First-principles data

formula  space group  case  method  remark  result  experiment
Pb₂Sn₂SeSTe₂  P4/mmm, no. 123  2/2 superlattice  LDA  -  E_f -0.34 eV per atom  -
MgZnCd₂Te₄  Pmm2, no. 25  2/2 superlattice  PBEsol  -  electron effective mass 0.09 m₀  -
PbBr₂  -  two-dimensional structure, bilayer, parallel stacking, Br over Br  r²SCAN  -  computed band gap 3.16 eV  -
HfZr₃N₄  Cmmm, no. 65  -  r²SCAN  -  a-axis lattice constant 6.469 Å; lattice parameter b 9.141 Å; unit-cell parameter c 3.228 Å; volumetric mass density 8.842 g/cc; average nearest-neighbour interatomic distance 2.264 Å; mean nearest-neighbour (NN) distance of nitrogen for a coordination number of 6 2.285 Å  -
GeBi₂Te₄  -  two-dimensional structure, untwisted bilayer, Te over a subsurface Te site of the other layer  rev-vdW-DF2  -  conduction band minimum below the vacuum level 4.40 eV  -
Zr₂SSeTe₂  P3m1, no. 156  -  PBE+D3(BJ)  -  E_f -1.19 eV per atom  -
GaS  -  two-dimensional structure, two monolayers stacked with a 180° twist, sulfur over hollow sites  optB88-vdW  -  conduction band minimum below the vacuum level 3.80 eV  -
Pb2HfTiN4  Cm  1 + 1 superlattice  PBEsol  -  hole effective mass (harmonic mean over directions) 0.734 m₀; Hill shear modulus 35.78 GPa; VRH-averaged elastic modulus E 93.69 GPa; maximum zone-centre phonon frequency ω_max of the modelled cell 799.3 1/cm; Poisson's ratio (Voigt–Reuss–Hill average) 0.309; polycrystalline longitudinal sound velocity 3.858 km/s  -
PbI2  -  sheet, two layers, turned 180°, I over I  PET-OMAD-S+D3(BJ) (machine-learned potential)  -  binding energy per unit area between the two layers 0.220 J/m2  -
Ge₂Sb₂S₅  -  two-dimensional structure, two monolayers in the same orientation, sulfur above antimony  r²SCAN+rVV10  -  computed band gap 0.66 eV  -
Bi₂SeTe₂  -  two-dimensional structure, two monolayers in the same orientation, tellurium above bismuth  PBE+D3(BJ)  -  E_vac − E_VBM 5.11 eV  -
NiSn  P6₃/mmc, no. 194  -  LAK  doubtful: it includes the strain energy of another functional's geometry  E_f -0.03 eV per atom  NiSn (phase not stated): formation enthalpy = -62.7 kJ/mol (298 K)
CrPCl  -  two-dimensional structure, two monolayers stacked with a 180° twist, phosphorus above chlorine  r²SCAN+rVV10  doubtful: the smearing may have much effect on the result  conduction band minimum below the vacuum level 6.72 eV  -
Y₂MnNiCo₂  Pmma, no. 51  1/1 superlattice  r²SCAN  -  electronic density of states near the Fermi level (within about 0.4 eV) 0.766 states/eV per atom; spin polarization ratio near the Fermi energy -45.66 %; maximum local spin moment 2.936 μB  -
Cd₂AsI  -  two-dimensional structure, two monolayers stacked with a 180° twist, iodine over hollow sites  revPBE+D3(BJ)+SOC  doubtful  conduction band minimum below the vacuum level 3.89 eV  -
AgNi₂In  P4/mmm, no. 123  -  r²SCAN  -  electronic density of states near the Fermi level (within about 0.4 eV) 0.453 states/eV per atom  -